Computed values

SrLa3Al4O12 (space group Im-3m, no. 229)
functional: r²SCAN
E_form: -3.45 eV/atom

PbHf4Zr3O16 (space group P1, no. 1)
functional: r²SCAN
E_form: -3.39 eV/atom